First-principles data

transition-state theory on r2SCAN+rVV10 with PBEsol's prefactor run on adsorbed Bi monomer at a type-B step (triangular microfacet) on Pd(111) (remark: this method missed its lab check on barriers; the program warned about an electronic state; the slab's magnetism may be an artefact) finished: rate per path of descending the step by a hop (25 °C) = 0.0013 s⁻¹, rate per path of descending the step by a hop (100 °C) = 1.3 s⁻¹, rate per path of descending the step by a hop (250 °C) = 3800 s⁻¹, rate per path of descending the step by a hop (400 °C) = 310000 s⁻¹